formula, symmetry, system, method, calculated E_gap [eV], measured
tetragonal PbTiBa2O6, P4mm, -, HSE, 2.17, -
rock-salt LaSe, -, "(110) slab, film thickness 17.0 Å", r²SCAN+D3(BJ), 0.00, "bulk LaSe (NaCl type, Fm-3m): band gap 0 eV (a metal, no gap)"